Computed values

Formula  System  Method  Remark  Theoretical Γ-point energy gap Eg in a supercell with 79 sheet atoms [eV]
isolated N2 molecule on free-standing monolayer 1H-MoS2 with two missing S atoms, one from each face and as near each other as the lattice allows  chemisorbed  HSE06-D3(BJ) on r2SCAN+rVV10 geometries  one such state, which may not be the lowest  1.97